Computed values

According to r2SCAN, the strontium calcium rhodium oxide Sr$_2$CaRhO$_6$ (P2$_1$/c, #14) (at a temperature of 300 K) has a size of cubic forces relative to harmonic forces in per cent for classical thermal motion of 17, a 100 × τ$_{4ph}$⁻¹/τ$_{total}$⁻¹ for heat-carrying modes of 8 and a 100 × κ$_C$/(κ$_P$ + κ$_C$) of 15.
According to r2SCAN + SOC, Ba$_2$Ag$_2$AsP (P$\bar{6}$m2, #187) (remark: The undoped crystal's own electrons and holes change the coefficient by 10 μV/K or more up to 10¹⁸ per cm³ at 600 K and up to 10¹⁹ at 900 K, and the second set's often at heavier doping and lower temperature too. Those values hang on the gap, and on giving electrons and holes the same relaxation time. r2SCAN usually makes a gap too narrow. HSE06 gives these bands a gap of 0.74 eV) has a Seebeck coefficient S (undoped, DOS scattering, 300 K) of 710 μV/K, a Seebeck coefficient S (undoped, DOS scattering, 600 K) of 379 μV/K and a Seebeck coefficient S (undoped, DOS scattering, 900 K) of 268 μV/K.
According to r2SCAN + SOC, free carriers (electrons) in tetragonal Ag$_2$CdI$_4$ (I$\bar{4}$2m, #121) has a thermopower S with 1e+18 carriers/cm³ at 900 K of -474 μV/K, a thermopower S with 1e+19 carriers/cm³ at 900 K of -280 μV/K and a thermopower S with 1e+20 carriers/cm³ at 900 K of -116 μV/K.
At the r2SCAN+U level, the barium cobalt oxide BaCo$_3$O$_6$ (C2/m, #12) (at a temperature of 300 K) shows a size of cubic forces relative to harmonic forces in per cent for classical thermal motion of 13, a 100 × τ$_{4ph}$⁻¹/τ$_{total}$⁻¹ for heat-carrying modes of 4 and a 100 × κ$_C$/(κ$_P$ + κ$_C$) of 2.